When CaVSb2O8 (space group Cmmm, orthorhombic) is calculated with r2SCAN+U shifted to the HSE06 gap, the refractive index at 589 nm (along a) is 2.21, the refractive index at 589 nm (along b) is 2.01 and the refractive index at 589 nm (along c) is 2.17.
We ran r2SCAN on Mn2NiPt9 (space group P4/mmm, tetragonal) and found that its quadrupole coupling size (Ni) is 22.1 MHz and its highest NQR line (Ni) is 11.1 MHz.